Simulation summary

| compound | space group | case | theory | remark | result |
|---|---|---|---|---|---|
| baddeleyite (ZrO$_{2}$) | - | chlorine–hydrogen complex (Cl$_\text{O}$–H$_\text{i}$), charge -1, spin 1/2, on the O site with 3 Zr at a mean 2.09 Å, about C1 symmetry, nucleus: Zr with 6 O at 2.04 to 2.38 Å, 1 H at 2.11 Å and 1 Cl at 2.73 Å, 3.56 Å from the atom with the most spin | HSE06 | - | net spin on the atom (in its Voronoi cell) 0.020 electrons; net s spin on the atom (in its PAW sphere) 0.002 electrons; net d spin on the atom (in its PAW sphere) 0.015 electrons |
| α-Al2O3 | R-3c | Hf on Al's site next to Zr on Al's site, charge -1, spin 1/2, about C1 symmetry, nucleus: Zr with 6 O at 2.08 to 2.23 Å, part of the defect and with the most spin | r²SCAN on HSE06 geometries | - | net spin on the atom (in its Voronoi cell) 0.379 electrons |
| 4H-SiC | - | magnesium–scandium complex (MgSi–ScSi), 4H polytype, charge 0, spin 3/2, on the hexagonal site of Si and the quasi-cubic site of Si, about Cs symmetry, nucleus: Sc with 4 C at 2.10 to 2.15 Å, part of the defect, 2.1 Å from the atom with the most spin | HSE06 | the ground state is unsure | net spin on the atom (in its Voronoi cell) 0.068 electrons; net s spin on the atom (in its PAW sphere) 0.003 electrons; net p spin on the atom (in its PAW sphere) 0.021 electrons; net d spin on the atom (in its PAW sphere) 0.068 electrons |
| ordered Hf$_{0.5}$Zr$_{0.5}$O$_{2}$ | Pc | lanthanum–titanium complex (LaZr–TiHf), polar orthorhombic phase, Hf and Zr in alternate (001) planes, charge -2, spin 1/2, about C1 symmetry, nucleus: Ti with 7 O at 1.92 to 2.48 Å, part of the defect and with the most spin | r²SCAN on HSE06 geometries | - | net spin on the atom (in its Voronoi cell) 0.871 electrons |
| rutile GeO$_{2}$ | - | mercury incorporated on the germanium sublattice (HgGe), charge 0, spin 1, about D2h symmetry, nucleus: Hg with 6 O at 2.06 to 2.08 Å, part of the defect and with the most spin | r²SCAN on HSE06 geometries | - | net spin on the atom (in its Voronoi cell) 0.517 electrons |
| rutile TiO$_{2}$ | P4$_{2}$/mnm | technetium incorporated on the titanium sublattice (TcTi), charge 0, spin 3/2, about D2h symmetry, nucleus: Ti with 6 O at 1.93 to 2.00 Å, 2.98 Å from the atom with the most spin, mean of 2 alike | r²SCAN on HSE06 geometries | - | net spin on the atom (in its Voronoi cell) 0.017 electrons |
| ferroelectric orthorhombic HfO$_{2}$ | - | strontium–hydrogen complex (Sr$_\text{Hf}$–H$_\text{i}$), charge 0, spin 1/2, about C1 symmetry, nucleus: Hf with 7 O at 2.01 to 2.27 Å, 3.99 Å from the atom with the most spin | r²SCAN on HSE06 geometries | this charge is never the stable one; the electron may be partly the host's own | net spin on the atom (in its Voronoi cell) 0.008 electrons |
| alpha-quartz SiO2 | P3221 | Zr on Si's site next to Zr on Si's site, charge +1, spin 1/2, about C1 symmetry, nucleus: Zr with 4 O at 1.91 to 2.10 Å, part of the defect, 2.1 Å from the atom with the most spin | DD-PBE0 on HSE06 geometries | - | net spin on the atom (in its Voronoi cell) -0.004 electrons |
| hexagonal La$_{2}$O$_{3}$ | - | chromium incorporated on the lanthanum sublattice (CrLa), charge -2, spin 5/2, about C1 symmetry, nucleus: Cr with 2 O at 2.03 Å, part of the defect and with the most spin | r²SCAN on HSE06 geometries | this charge is never the stable one; the ground state is unsure | net spin on the atom (in its Voronoi cell) 4.380 electrons |
| wurtzite GaN | - | scandium–nitrogen complex (Sc$_\text{Ga}$–N$_\text{i}$), charge +1, spin 1, about Cs symmetry, nucleus: N with 4 Ga at 1.90 to 1.96 Å, 2.82 Å from the atom with the most spin, mean of 2 alike | r²SCAN on HSE06 geometries | - | net spin on the atom (in its Voronoi cell) 0.034 electrons |
| zinc-blende Si$_{0.5}$Ge$_{0.5}$ | F$\bar{4}$3m | tantalum incorporated on the silicon sublattice (TaSi), an ordered alloy, charge 0, spin 1/2, about D2d symmetry, nucleus: Ge with 4 Si at 2.39 to 2.40 Å, 6.07 Å from the atom with the most spin, mean of 8 alike | PBEsol on HSE06 geometries | - | net spin on the atom (in its Voronoi cell) 0.003 electrons |
| zinc-blende InP | - | gold incorporated on the indium sublattice (AuIn), charge +1, spin 3/2, about Td symmetry, nucleus: In with 4 P at 2.56 to 2.57 Å, 8.33 Å from the atom with the most spin, mean of 12 alike | DD-PBE0 on HSE06 geometries | the ground state is unsure | net spin on the atom (in its Voronoi cell) 0.003 electrons |
| diamond-cubic Ge | Fd-3m | N on Ge's site next to a vacancy of Ge, at the measured lattice, charge -2, spin 1/2, about Cs symmetry, nucleus: Ge with 4 Ge at 2.45 to 2.47 Å, 4.32 Å from the atom with the most spin, mean of 2 alike | r²SCAN on HSE06 geometries | probably depends on the cell's size; sensitive to the k-mesh | net spin on the atom (in its Voronoi cell) 0.016 electrons |
| wurtzite AlN | P6$_{3}$mc | magnesium–titanium complex (MgAl–TiAl), charge +1, spin 1/2, about Cs symmetry, nucleus: Ti with 4 N at 1.88 to 1.93 Å, part of the defect, 4.99 Å from the atom with the most spin | DD-PBE0 on HSE06 geometries | - | net spin on the atom (in its Voronoi cell) 0.002 electrons |
| zircon-type HfSiO$_{4}$ | - | boron–titanium complex (BSi–TiHf), charge 0, spin 1/2, about Cs symmetry, nucleus: Si with 4 O at 1.62 to 1.64 Å, 3.14 Å from the atom with the most spin | r²SCAN on HSE06 geometries | a lower, rearranged state exists | net spin on the atom (in its Voronoi cell) -0.001 electrons |
| zinc-blende GaP | - | silicon–vacancy complex (SiGa–VGa), charge 0, spin 1, about Cs symmetry, nucleus: P with 4 Ga at 2.36 to 2.38 Å, 3.84 Å from the atom with the most spin, mean of 2 alike | PBEsol on HSE06 geometries | - | net spin on the atom (in its Voronoi cell) 0.047 electrons |
| diamond cubic Si | Fd$\bar{3}$m | platinum–sulfur complex (PtSi–SSi), charge 0, spin 1, about C3v symmetry, nucleus: Si with 4 Si at 2.35 to 2.36 Å, 5.81 Å from the atom with the most spin, mean of 3 alike | PBEsol on HSE06 geometries | the ground state is unsure; a mean over unlike nuclei or directions; not a gapped ground state in this method; sensitive to the k-mesh | net spin on the atom (in its Voronoi cell) 0.012 electrons |
| β-Si3N4 | P63/m | Rh on Si's site, charge -1, spin 1, about C1 symmetry, nucleus: Si with 4 N at 1.66 to 1.75 Å, 3.07 Å from the atom with the most spin | PBEsol on HSE06 geometries | - | net spin on the atom (in its Voronoi cell) 0.015 electrons |
| rutile SnO2 | P42/mnm | vanadium (V, which isn't a vacancy) on Sn's site, charge 0, spin 1/2, about D2h symmetry, nucleus: Sn with 6 O at 2.05 to 2.08 Å, 3.17 Å from the atom with the most spin, mean of 2 alike | HSE06 | - | net spin on the atom (in its Voronoi cell) 0.008 electrons; net s spin on the atom (in its PAW sphere) 0.009 electrons; net p spin on the atom (in its PAW sphere) 0.004 electrons; net d spin on the atom (in its PAW sphere) 0.001 electrons |
| zinc-blende GaAs | F$\bar{4}$3m | beryllium–oxygen complex (BeGa–OAs), charge -1, spin 1/2, about Cs symmetry, nucleus: As with 4 Ga at 2.46 Å, 6.21 Å from the atom with the most spin, mean of 2 alike | DD-PBE0 on HSE06 geometries | this charge is never the stable one | net spin on the atom (in its Voronoi cell) 0.017 electrons |
| diamond (C) | - | yttrium at a substitutional site (YC), charge 0, spin 1/2, about Cs symmetry, nucleus: C with 3 C at 1.46 to 1.50 Å and 1 Y at 1.94 Å, with the most spin, mean of 2 alike | r²SCAN on HSE06 geometries | - | net spin on the atom (in its Voronoi cell) 0.308 electrons |